First-principles data

r2SCAN on r2SCAN+rVV10 geometries gives one HCl molecule in amorphous sp² network of BN (lowest-energy site in one cell, centered 2.8 Å from the nearest atom of the pristine glass, shortest contact H–N 2.34 Å) (remark: not checked against measurements; the glass is a bond-switching model; for the intact gas, which may also react with the glass) a binding energy of the dissolved species in the host (free gas as zero, negative if bound) of 0.15 eV. r2SCAN+rVV10 gives one HF molecule in amorphous Si40C44H60 (SiC:H, [H] = 42 at.%) (lowest-energy site in one cell, centered 2.5 Å from the nearest atom of the pristine glass, shortest contact H–C 1.87 Å) (remark: not checked against measurements; the glass is a bond-switching model) a binding energy of the dissolved species in the host (free gas as zero, negative if bound) of -0.46 eV and a ZPE correction to E_sol of 0.06 eV. RPBE on r2SCAN geometries gives Mg interstitial in a-Ta50Si20N30 (initial guess: largest voids, structure relaxed, mean across sites) (remark: not checked against measurements; a learned potential made the glass) an E_sol (ref. bulk Mg) of 0.88 eV. r2SCAN on r2SCAN+rVV10 geometries gives one Ar atom in boron-doped amorphous silica (4 B per 15 Si, Si30B8O72 supercell) (lowest-energy site in one cell, centered 3.57 Å from the nearest atom of the pristine glass, shortest contact Ar–O 3.58 Å) (remark: not checked against measurements; the glass is a bond-switching model) a binding energy of the dissolved species in the host (free gas as zero, negative if bound) of -0.11 eV. rev-vdW-DF2 on r2SCAN+rVV10 geometries predicts that one CH4 molecule in non-crystalline silicon oxycarbide containing 9 atom % C but no H (simulation cell Si42C10O64) (lowest-energy site in one cell, centered 3.15 Å from the nearest atom of the pristine glass, shortest contact H–O 2.77 Å) (remark: not checked against measurements; the glass is a bond-switching model) has a binding energy of the dissolved species in the host (free gas as zero, negative if bound) of -0.37 eV. PBE0-D3(BJ) on r2SCAN+rVV10 geometries gives one CH4 molecule in SiO2 with an amorphous structure (lowest-energy site in one cell, centered 3 Å from the nearest atom of the pristine glass, shortest contact H–O 2.44 Å) (remark: not checked against measurements; a learned potential made the glass) a binding energy of the dissolved species in the host (free gas as zero, negative if bound) of -0.24 eV. PBEsol on rescaled r2SCAN geometries gives H trapped at a vacancy of Al in PtAl2 in Fm-3m (H next to 1 Pt and 1 Al, including the vacancy's formation, H taken from H2 gas, removed Al referred to the pure element) (remark: not checked against measurements) a heat of solution without zero-point correction of 2.38 eV and a ZPE-corrected solution energy (ZPE from r2SCAN) of 2.40 eV. rev-vdW-DF2 on r2SCAN+rVV10 geometries predicts that one Cl2 molecule in amorphous hydrogenated silicon carbonitride (a-SiCN:H) containing 21 at.% hydrogen (Si46N32C26H28 model) (lowest-energy site in one cell, centered 2.6 Å from the nearest atom of the pristine glass, shortest contact Cl–H 2.38 Å) (remark: not checked against measurements; the glass is a bond-switching model; for the intact gas, which may also react with the glass) has a binding energy of the dissolved species in the host (free gas as zero, negative if bound) of -0.71 eV.